| Compound | Space group | Case | Method | Remark | Result |
|---|---|---|---|---|---|
| monoclinic ordered Ga0.625Al0.375As0.25Sb0.75 | Pm | +1.6% [010] uniaxial strain | PBEsol | - | volume 27.5 Å³ per atom |
| Ti2CN | P-3m1 | - | r2SCAN | without LO-TO splitting | highest zone-center phonon 744 cm⁻¹ |